First-principles data

Formula; Space group; Case; Theory; Electronic density of states near the Fermi level (within about 0.2 eV) [states/eV per atom]
orthorhombic Ta2Ge(100) surface; Pnma, no. 62; thickness t = 10.2 Å; DFT (LDA); 0.605
ZrNiBi; Cmcm; sheet, 2 layers; r2SCAN+rVV10; 0.541
InGaTe; -; (11-20)-oriented film, with a thickness of about 8 Å; DFT-PBEsol; 0.302
cubic ZrRuNiIn(110) surface; F-43m, no. 216; thickness t = 4.5 Å; hybrid DFT (HSE06); 0.495
monoclinic Mo3VSe7Te; Cm, no. 8; atomically thin sheet, 1-layer-thick film; rVV10; 0.575
MgZr3N4; I4/mmm; (100) surface, 6.8 Å film; hybrid DFT (HSE06); 0.130
Nb2MoZn; P4/mmm; (110) surface, 4.6 Å film; hybrid DFT (HSE06); 1.073
tetragonal Y4AgAl3(110) surface; P4/mmm, no. 123; thickness t = 5.0 Å; hybrid DFT (HSE06); 0.712
Ba5Sr4Mg; P4/mmm; (101) surface, 8.6 Å film; BEEF-vdW; 1.578
tetragonal Ti3GaC(100) surface; P4/mbm, no. 127; thickness t = 5.8 Å; DFT-PBEsol; 1.155
rhombohedral Ag2CuAl2(11-20) surface; R3m, no. 160; thickness t = 8.6 Å; HISS; 0.273
NiAlP; -; (110)-oriented film, around 12 Å in thickness, indices relative to the ordered structure's axes, outermost Al exchanged for In; SOGGA; 0.379
tetragonal Zr2Sn(101) surface; I4/mcm, no. 140; thickness t = 8.7 Å; DFT-PBEsol; 0.912
orthorhombic Nb5Mo; Cmmm, no. 65; -; DFT (r2SCAN); 1.118
Y3Ni2CuAl3; -; (10-10)-oriented film, slab thickness of about 12 Å, surface indexed in the ordered cell; PBEsol+SOC; 0.801
hexagonal Ti(10-11) surface; P6/mmm, no. 191; thickness t = 6.8 Å; hybrid DFT (HSE06); 0.982